First-principles data

Within r²SCAN, a (010) film of MoPt5 (about 12 Å thick, with Ir for the outermost Pt) is found to have a work function φ of 5.22 eV. Within r²SCAN, the (001) facet of Ti3Rh (space group Cmcm) (17.5 Å film) is found to have a work function φ of 4.24 eV. The (010) facet of Sc3As2Se (space group Immm) (10.8 Å film) was studied in GGA-PBEsol, where its work function φ equals 3.65 eV. The (110) facet of Mn2RuSn (space group F-43m) (4.3 Å film) was studied in HSE, where its work function φ equals 4.25 eV. Within optB88-vdW, a (001)-oriented film of TaPt2 (about 8 Å thick ({11-20} on the underlying hexagonal axes), with V for the outermost Ta) is found to have a work function φ of 4.66 eV. Within DFT-LDA, the (110) facet of YHf4Ru5 (space group P4/mmm) (4.6 Å film) is found to have a work function φ of 3.97 eV. Within GGA-PBEsol, a (001)-oriented film of MnNi2 (about 11 Å thick ({100} on the underlying cubic axes), with Co for the outermost Mn) is found to have a work function φ of 4.92 eV. Within HSE, the (11-20) surface of Ti2AgAl3 (space group P3m1) (5.8 Å film) is found to have a work function φ of 3.82 eV. The (100) facet of Y2HfRh2 (space group P4/mbm) (10.4 Å film) was studied in v2-sregTM, where its work function φ equals 3.37 eV. Within GGA-PBEsol, the (110) facet of CoPt2Pd (space group P4/mmm) (7.6 Å film) is found to have a work function φ of 5.30 eV. Within HSE, the (111) facet of Sc2Ir6B (space group Fm-3m) (9.2 Å film) is found to have a work function φ of 5.21 eV. Within HSE, the (10-10) facet of Y2SiSe (space group R-3m) (4.7 Å film) is found to have a work function φ of 3.47 eV.